[DFT (LDA)] Pb2MgSSe2 (space group Imm2, #44): mean electron mass = 0.20 m_e
[DFT-HSE06] Li5PO (space group P4/mmm, #123): mean electron mass = 0.47 m_e
[DFT-PBEsol] Ac4N2S3 (space group C2/m): mean electron mass = 0.92 m_e
[DFT-PBEsol] PbMgZn2Se2Te2 (space group Cm, #8) (remark: doubtful): mean electron mass = 0.47 m_e
[DFT-PBEsol] Rb2PBr5 (space group I4mm): mean electron mass = 0.60 m_e
[DFT-r2SCAN] ScInAlN3 (space group P3m1, #156): mean electron mass = 0.57 m_e
[mBEEF] Li2HfCl6 (space group R-3) (remark: doubtful): mean electron mass = 3.27 m_e
[DFT-r2SCAN] Sr2CaPbS4 (space group P2/m, #10): mean electron mass = 0.48 m_e
[rMS-RPBEl] YSc2Ga3N6 (space group P-3m1, #164): mean electron mass = 0.30 m_e
[DFT-PBEsol] Ca2LaTaO6 (space group R-3, #148): mean electron mass = 0.76 m_e
[DFT-PBEsol] Mg3CdZn2Se6 (space group P1, #1): mean electron mass = 0.14 m_e
[DFT-PBEsol] Y2TaNbO8 (space group C2, #5) (remark: doubtful: two programs disagree under PBEsol): mean electron mass = 2.38 m_e
[DFT-r2SCAN] Sr2LaAgF8 (space group I4/mmm): mean electron mass = 0.62 m_e
[DFT-r2SCAN] Mg4SiGeO8 (space group F-43m, #216): mean electron mass = 0.38 m_e
[GLLB-SC] Cd3ZnSeTe3 (space group Pmm2): mean electron mass = 0.09 m_e
[PBEsol+D3(BJ)] Zn2Ga3AlO8 (space group R-3m, #166): mean electron mass = 0.26 m_e
[r²SCAN+D4] CaCu2SiSe4 (space group I-42m, #121): mean electron mass = 0.18 m_e
[DFT (LDA)] CaZnO2 (space group R-3m, #166): mean electron mass = 0.51 m_e
[GFN1-xTB (tight binding)] Ag4I3Cl (space group Pm-3m, #221): mean electron mass = 0.49 m_e
[DFT-PBEsol] CsLiZnO2 (space group P3m1): mean electron mass = 0.30 m_e
[r²SCAN+rVV10+SOC] MgCd3Te2S2 (space group Fmm2): mean electron mass = 0.16 m_e
[DFT-r2SCAN] In3Ga3Sb2P4 (space group Cm, #8): mean electron mass = 0.08 m_e
[TASK] Cs2TiSe3 (space group Cmcm, #63) (remark: doubtful): mean electron mass = 1.06 m_e
[SOGGA] PbMg4Te3Se2 (space group C2/m, #12) (remark: doubtful): mean electron mass = 0.37 m_e
[DFT-r2SCAN] CdZn3Se2Te2 (space group P3m1, #156): mean electron mass = 0.11 m_e
[SCAN] BaPbSe2 (space group P63/mmc, #194): mean electron mass = 0.24 m_e
[LDA+SOC] NaKTe (space group F-43m): mean electron mass = 0.24 m_e
[HSE12s+SOC] BaSrZnAs2 (space group Cmc21, #36) (remark: doubtful): mean electron mass = 0.16 m_e
[TPSS] AcAg2BS4 (space group I222, #23): mean electron mass = 0.57 m_e
[DFT-r2SCAN] AlGa4N3O3 (space group Pmm2, #25): mean electron mass = 0.27 m_e
[MGGAC] MgCd4Te5 (space group I-4m2, #119): mean electron mass = 0.17 m_e
[HISS] ZnAlGaSe2STe (space group P1, #1): mean electron mass = 0.24 m_e